r2SCAN meta-GGA gives a carbon-on-silicon antisite next to substitutional vanadium on the silicon site in 4H-SiC (space group P6<sub>3</sub>mc) (in its lowest form at each charge) (remark: not checked against measurements) a minimum principal component of the elastic dipole tensor, charge state -1, Fermi level at the valence band maximum (positive for expansion) of -7.8 eV, an intermediate principal value of the elastic dipole tensor (positive = expansive) for charge state -1, Fermi level at the VBM of -6.1 eV and an elastic dipole tensor, max. principal value (q = -1, E<sub>F</sub> at VBM, > 0 for expansion) of -3.4 eV.